DFT results

[SCAN+rVV10] Ba2AgCuTe2F2 (P-4m2), neutral tellurium-site vacancy (VTe), 32-atom cell, from the pure elements (remark: doubtful: it includes the strain energy of another functional's geometry): formation energy = 2.12 eV
[DFT (r2SCAN)] NbMo11Al4 (I-42m), neutral molybdenum-site vacancy (VMo) (site 1 of 3), 32-atom cell, from the pure elements: formation energy = 3.86 eV
[vdW-DF-C09] ordered Cd0.125Zn0.875Se0.25Te0.75 (Pmm2), neutral zinc-site vacancy (VZn) (site 5 of 5), 32-atom cell, from the pure elements (remark: doubtful: it includes the strain energy of another functional's geometry): formation energy = 2.08 eV
[PET-MAD-S 1.6 (machine-learned potential)] SnSi2 (P2/m), neutral tin interstitial (Sn_i), 24-atom cell, Si-rich: formation energy = 2.86 eV
[MACE-MPA-0 (machine-learned potential)] Mg5Zn2In (Fmmm), neutral O interstitial, 32-atom cell, from the pure elements: formation energy = -4.36 eV
[PET-OMat-S (machine-learned potential)] cubic Laves phase HfMo2, neutral molybdenum-site vacancy (VMo), 24-atom cell, Hf-rich: formation energy = 2.68 eV
[MACE-MPA-0 (machine-learned potential)] SrPdAg4 (F-43m), neutral strontium-site vacancy (VSr), 24-atom cell, from the pure elements: formation energy = 3.04 eV
[MS1] Rb2NaAsF6 (Fm-3m), neutral arsenic-site vacancy (VAs), 40-atom cell, from the pure elements (remark: doubtful: it includes the strain energy of another functional's geometry): formation energy = 5.39 eV
[BEEF-vdW] Sr6ZnIn (C2/m), neutral strontium antisite on the indium site (SrIn), 32-atom cell, from the pure elements (remark: doubtful: it includes the strain energy of another functional's geometry): formation energy = 1.90 eV
[PET-OMat-S (machine-learned potential)] Sc3Ru2Ni (P4/mmm), neutral H interstitial, 24-atom cell, from the pure elements: formation energy = -0.53 eV
[DFT (r2SCAN)] FeAlF6 (P-31c), neutral iron antisite on the aluminum site (FeAl), 48-atom cell, from the pure elements (remark: doubtful: two programs disagree under PBEsol): formation energy = 5.22 eV
[DFT (PBEsol)] Ga2AsSb (P1), neutral Sb vacancy (site 1 of 4), 48-atom cell, from the pure elements (remark: doubtful): formation energy = 2.31 eV
[r2SCAN+rVV10] Zr4CoNi (I422), neutral zirconium-site vacancy (VZr), 24-atom cell, from the pure elements: formation energy = 2.69 eV
[r2SCAN+D3(BJ)-ATM] Hf3CuZn8 (Cm), neutral Zn vacancy (site 1 of 4), 36-atom cell, from the pure elements: formation energy = 0.76 eV
[DFT (PBEsol)] Na2ZnGeO4 (Pc), neutral sodium-site vacancy (VNa) (site 2 of 2), 32-atom cell, from the pure elements: formation energy = 4.40 eV
[rev-vdW-DF2] Zr4IrGa (P4/mcc), neutral zirconium-site vacancy (VZr), 24-atom cell, from the pure elements (remark: doubtful: it includes the strain energy of another functional's geometry): formation energy = 2.96 eV
[PET-OMat-S (machine-learned potential)] Ca3Au4Ge2 (C2/m), neutral germanium-site vacancy (VGe), 36-atom cell, from the pure elements: formation energy = 0.95 eV
[hybrid DFT (HSE06)] Mo4Ge3Si5 (P4mm), neutral Mo-on-Ge antisite (site 3 of 3), 48-atom cell, from the pure elements (remark: doubtful: it includes the strain energy of another functional's geometry): formation energy = 3.08 eV
[DFT (PBEsol)] ordered NiSe1.5S0.5, neutral nickel antisite on the selenium site (NiSe) (site 3 of 3) in a sheet, 36-atom cell, from the pure elements: formation energy = 1.60 eV
[DFT (LDA)] NbWS2Se2 (Cm), neutral sulfur-site vacancy (VS) (site 4 of 4), 24-atom cell, from the pure elements (remark: doubtful: it includes the strain energy of another functional's geometry): formation energy = 4.12 eV
[r2SCAN+rVV10] Cs4HF3 (Pm-3m), neutral cesium-site vacancy (VCs) (next to 6 F), 32-atom cell, from the pure elements: formation energy = 3.88 eV
[HSE06+D3(BJ)] ordered Hf0.5Zr0.5Se1.5Te0.5 (P-3m1), neutral hafnium-site vacancy (VHf), 36-atom cell, from the pure elements (remark: doubtful: it includes the strain energy of another functional's geometry): formation energy = 9.03 eV
[DFT (PBEsol)] Ta3Mo2 (P4/mmm), neutral O interstitial, 40-atom cell, Ta-rich: formation energy = -2.90 eV
[DFT (r2SCAN)] YRh2PdGa4 (R-3m), neutral palladium-site vacancy (VPd), 32-atom cell, from the pure elements: formation energy = 0.99 eV